Computed values

Compound  Space group  Method  Calculated band gap by HISS [eV]  Calculated excess of the least direct gap over the band gap by HISS [eV]
Au7PS6  P213  HISS  2.84  0.00
Al2SiSe  I-42d  HISS  2.03  0.20